an O vacancy with added Se near the interface of amorphous Al2O3 on amorphous InGaZnO4, 0.6 Å into the amorphous Al2O3 from interface 1 by HISS (remark: one site in one model; a lower structure may be missing; the passivant doesn't stay bonded at the defect; includes a wider rearrangement of the stack; its depth differs with its charge; not checked against measurements) => passivation reaction energy (negative if exothermic) exchanging atoms with trigonal Se (Fermi level at mid-gap of amorphous InGaZnO4) 1.70 eV, passivation reaction energy (negative if exothermic) from H2Se, releasing H2, Fermi level at mid-gap of amorphous InGaZnO4 1.73 eV